Hf diffusion along the Σ5(210)[001] STGB in fcc Cu by r2SCAN (remark: this method missed its lab check) → migration barrier of the pair of substitutional Hf and a vacancy on Cu sites (along [001]) 1.67 eV, migration barrier of the pair of substitutional Hf and a vacancy on Cu sites (along [1-20]) 2.04 eV, migration barrier of the Hf interstitial or interstitialcy (along [001]) 1.61 eV, migration barrier of the Hf interstitial or interstitialcy (along [1-20]) 1.61 eV